KNa2AgO2 (No. 58); r²SCAN shifted to the HSE06 gap; onset of direct absorption at 1 per μm 3.67 eV; calculated onset above band gap 0.51 eV; onset of direct absorption at 10 per μm 4.20 eV; direct absorption at 589 nm 0.00 per μm; efficiency of an ideal solar cell 0.5 μm thick by direct absorption 0.8 %
KPrTiO4 (No. 129); r²SCAN; electrons per atom (filled shells, O 2p) 4.9; band centre from the valence band top (filled shells, O 2p) -1.75 eV
LaCoNiAs2 (No. 129); r²SCAN; plasma frequency 3.59 eV; rms Fermi velocity 3.83 ×10⁵ m/s; resistivity times mean free path 16.8 ×10⁻¹⁶ Ω m²; lowest plasma frequency 2.61 eV; highest plasma frequency 3.99 eV; resistivity times mean free path along best axis 14.1 ×10⁻¹⁶ Ω m²
Sn2(OH)2Cl6·5H2O (No. 15); r²SCAN+rVV10; volume 13.5 Å³ per atom